PET-OMat-S+D3(BJ) (machine-learned potential) predicts that trigonal Al3Se2S (P3m1, trigonal) has a G_VRH of 18.55 GPa, a VRH-averaged elastic modulus E of 46.29 GPa, a c11 of 96.48 GPa, a c12 of 27.99 GPa, a c13 of 9.47 GPa and a c33 of 32.85 GPa.